Calculated properties

Tl3SI [R3c] was studied in r2SCAN+rVV10, where its mean atomic volume equals 36.5 Å³/atom.